Simulation summary

In2AlPAs2 in Pm | PET-OMAD-S (machine-learned potential) | lowest optical phonon at the zone centre (negative if imaginary): 39.18 cm⁻¹
CsLaSTe in R3m, -2.4% (0001) biaxial strain | hybrid DFT (HSE06) | calculated band gap: 2.10 eV